compound & system & functional & remark & log10 of the net rate per site in s⁻¹ at 150 °C, ignoring competing reactions & log10 of the net rate per site in s⁻¹ at 250 °C, ignoring competing reactions & log10 of the net rate per site in s⁻¹ at 350 °C, ignoring competing reactions \\
\hline
a-SiO$_2$ (4.1 OH/nm²) & reaction O-H* + Hf(OiPr)4 → O-Hf(OiPr)3* + iPrOH (Hf(OiPr)4 = tetraisopropoxohafnium) at a full inhibitor layer of acetic acid (bound by AcOH + OH* → C2H3O2* + H2O; 3.4 per nm²), 1.45 nm² supercell, gas pressure 10 Pa & transition-state theory on ωB97M-V//r²SCAN+rVV10 & not checked against measurements; from a constrained structure, not a true saddle; one patch of a glass that a learned potential made; the separated products may be too high; the slab has a lower form; the true top may be higher; with estimated vibrations & 2.8 & 3.1 & 1.8 \\